DFT results

crystal; space group; system; method; workfunction [eV]
Cs2CuAu2; Cmce; (001) surface; r²SCAN+rVV10; 2.1
Ta2C(10-10); P63mc, No. 186; -; PBEsol; 4.4
MgHfAs2; Pnnm; (010) surface; r2SCAN; 5.0
Ca2Zr4C3O3(001); P21/m, No. 11; -; r2SCAN; 2.4
TiFe(110); Pm-3m, No. 221; no spin; r2SCAN; 4.5
NiIr2(110); Immm, No. 71; no spin; r2SCAN; 5.4
TaNi; R-3m; (01-18) surface; r2SCAN; 4.1
Sc2C; P-3m1; (0001) surface; r2SCAN; 3.8
D019 MgCd3(10-11); P63/mmc, No. 194; -; r²SCAN+rVV10; 4.1
Pd4Sn(231); I4/m, No. 87; -; r2SCAN; 4.8
AuAl(31-2); C2/m, No. 12; -; r2SCAN; 4.7
CaSn2Bi(021); Cmcm, No. 63; -; r²SCAN+rVV10; 4.1
Zr4MoGe3; I4/mcm; (211) surface; r2SCAN; 3.3
Ti2CoAl2Si(101); Cmcm, No. 63; -; r2SCAN; 4.4
Rh3Cu2Al4; I4/mmm; (001) surface; r2SCAN; 4.7
La3Ga14Pb2(001); I4/mmm, No. 139; -; r2SCAN; 3.9
Sc3MgCu8(11-20); P3m1, No. 156; -; r2SCAN; 4.1
Zr4N2H(31-1); C2/m, No. 12; -; r2SCAN; 3.7
Ta2BC(111); Cmcm, No. 63; -; PBEsol; 4.1
Hf6Ag2Hg4N3(001); C2/m, No. 12; -; r2SCAN; 4.5
VAs2; I4/mcm; (213) surface; r2SCAN; 4.7
Y3Cu2Al9(123); Immm, No. 71; -; r2SCAN; 4.1
Sc2ZrGe3(001); Cmcm, No. 63; -; r2SCAN; 3.5
Zr2Ni2Sn(201); P4/mbm, No. 127; no spin; r2SCAN; 3.9